Computed values

[ωB97M-V//ωB97X-D3(BJ)] gas-phase dissociative ionization e⁻ + SiMeF3 → SiMeF2 + F⁺ + 2 e⁻ (remark: not checked against measurements): reaction threshold energy from thermochemistry at 0 K = 24.50 eV
[B2GP-PLYP-D3(BJ)//ωB97X-D3(BJ)] the gas-phase dissociative ionization e⁻ + GeMe3(StBu) → GeMe2(StBu) + CH3⁺ + 2 e⁻ (remark: not checked against measurements): reaction threshold energy from thermochemistry at 0 K = 13.02 eV
[B2GP-PLYP-D3(BJ)//ωB97X-D3(BJ)] the gas-phase dissociative electron attachment e⁻ + ReS2 → ReS + S⁻ (remark: not checked against measurements; a ground state's spin is unsure): reaction threshold energy from thermochemistry at 0 K = 3.30 eV
[B2GP-PLYP-D3(BJ)//ωB97X-D3(BJ)] gas-phase reaction e + WO2I2 → WO2I + I⁺ + 2e (remark: not checked against measurements; includes a large, rough spin-orbit shift): reaction threshold energy from thermochemistry at 0 K = 13.79 eV
[PBE0-D3(BJ)//ωB97X-D3(BJ)] gas-phase dissociative ionization e⁻ + ZrMe → Zr⁺ + CH3 + 2 e⁻ (remark: not checked against measurements; a ground state's spin is unsure; an atom's spin-orbit lowering may be too small): reaction threshold energy from thermochemistry at 0 K = 9.07 eV
[B2GP-PLYP-D3(BJ)//ωB97X-D3(BJ)] gas-phase ion-pair dissociation e⁻ + CHClI2 → CHI2⁺ + Cl⁻ + e⁻ (remark: not checked against measurements): reaction threshold energy from thermochemistry at 0 K = 7.23 eV
[B2GP-PLYP-D3(BJ)//ωB97X-D3(BJ)] the gas-phase dissociative ionization e⁻ + Ta(NtBu)(NEt2)2 → Ta(NEt2)2 + NtBu⁺ (rearranged) + 2 e⁻ (remark: not checked against measurements): reaction threshold energy from thermochemistry at 0 K = 12.18 eV
[r2SCAN-D4//ωB97X-D3(BJ)] gas-phase ion-pair dissociation e⁻ + GeCl4 → GeCl3⁺ + Cl⁻ + e⁻ (remark: not checked against measurements): reaction threshold energy from thermochemistry at 0 K = 8.71 eV
[r2SCAN-D4//ωB97X-D3(BJ)] gas-phase ion-pair dissociation e⁻ + AlBrI2 → AlI2⁺ + Br⁻ + e⁻ (remark: not checked against measurements): reaction threshold energy from thermochemistry at 0 K = 8.03 eV
[B2GP-PLYP-D3(BJ)//ωB97X-D3(BJ)] gas-phase dissociative electron attachment e⁻ + SnHEt → SnH + C2H5⁻ (remark: not checked against measurements): reaction threshold energy from thermochemistry at 0 K = 2.44 eV
[ωB97M-V//ωB97X-D3(BJ)] gas-phase ion-pair formation e⁻ + SiMe(OEt)2 → Si(OEt)2⁺ + CH3⁻ + e⁻ (remark: not checked against measurements): reaction threshold energy from thermochemistry at 0 K = 9.89 eV
[PBE0-D3(BJ)//ωB97X-D3(BJ)] gas-phase dissociative ionization e⁻ + W(CO)4(NCMe) → W(CO)3(NCMe)⁺ + CO + 2 e⁻, NCMe: acetonitrile (remark: not checked against measurements): reaction threshold energy from thermochemistry at 0 K = 8.96 eV
[r2SCAN-D4//ωB97X-D3(BJ)] the gas-phase dissociative electron attachment e⁻ + NHEt → C2H5 + NH⁻, parent molecule: ethylaminyl radical (remark: not checked against measurements): reaction threshold energy from thermochemistry at 0 K = 2.92 eV
[r2SCAN-D4//ωB97X-D3(BJ)] the gas-phase dissociative electron attachment e⁻ + HNO3 → NO3⁻ + H, parent molecule: nitric acid (remark: not checked against measurements): reaction threshold energy from thermochemistry at 0 K = 0.42 eV
[B2GP-PLYP-D3(BJ)//ωB97X-D3(BJ)] ionizing electron–NbF5(OH2) collision producing NbF5 + H2O⁺ + 2e in the gas phase (remark: not checked against measurements): reaction threshold energy from thermochemistry at 0 K = 13.28 eV
[CCSD(T)//ωB97X-D3(BJ)] gas-phase dissociative ionization e⁻ + ZrCl3(OMe) → ZrCl2(OMe)⁺ + Cl + 2 e⁻ (remark: not checked against measurements): reaction threshold energy from thermochemistry at 0 K = 12.16 eV
[B2GP-PLYP-D3(BJ)//ωB97X-D3(BJ)] gas-phase ion-pair formation e⁻ + ZnMe(tBu) → ZnMe⁻ + tBu⁺ + e⁻ (remark: not checked against measurements): reaction threshold energy from thermochemistry at 0 K = 8.48 eV
[r2SCAN-D4//ωB97X-D3(BJ)] dissociation of an isolated AsF2Br molecule into AsF2 and Br⁻ upon capture of a free electron (remark: not checked against measurements): reaction threshold energy from thermochemistry at 0 K = -0.37 eV
[ωB97M-V//ωB97X-D3(BJ)] gas-phase dissociative ionization e⁻ + ZnMe(NHMe) → ZnMe⁺ + NHMe + 2 e⁻ (remark: not checked against measurements): reaction threshold energy from thermochemistry at 0 K = 10.50 eV
[B2GP-PLYP-D3(BJ)//ωB97X-D3(BJ)] gas-phase dissociative ionization e⁻ + ZnEt(NMe2) → Zn(NMe2)⁺ + C2H5 + 2 e⁻ (remark: not checked against measurements): reaction threshold energy from thermochemistry at 0 K = 10.16 eV
[r2SCAN-D4//ωB97X-D3(BJ)] the gas-phase dissociative ionization e⁻ + CuCp(PF3) → CuCp⁺ + PF3 + 2 e⁻ (remark: not checked against measurements): reaction threshold energy from thermochemistry at 0 K = 9.73 eV
[PBE0-D3(BJ)//ωB97X-D3(BJ)] gas-phase dissociative ionization e⁻ + HfCpMe → HfMe + Cp⁺ + 2 e⁻ (remark: not checked against measurements): reaction threshold energy from thermochemistry at 0 K = 12.62 eV
[PBE0-D3(BJ)//ωB97X-D3(BJ)] gas-phase ion-pair process e⁻ + Ga(NCO)2 → Ga(NCO)⁺ + NCO⁻ + e⁻ (remark: not checked against measurements): reaction threshold energy from thermochemistry at 0 K = 8.41 eV
[ωB97M-V//ωB97X-D3(BJ)] the gas-phase ion-pair formation e⁻ + GaOBr → GaBr⁺ + O⁻ + e⁻ (remark: not checked against measurements; unsure, as CCSD(T) disagrees): reaction threshold energy from thermochemistry at 0 K = 11.07 eV